Computed values

[DFT (PBEsol)] Mn₃NP (space group Cmcm), FM ordering: average volume per atom = 10.0 Å3/atom